Computed values

NbNi9Al2 (P4/mmm), +1.5% uniaxial strain along [100], other dimensions held by WC → calculated band gap 0.0 eV
zinc-blende GeC (F-43m), -1.5% biaxial strain in the (110) plane by LDA → calculated smallest direct gap 3.802 eV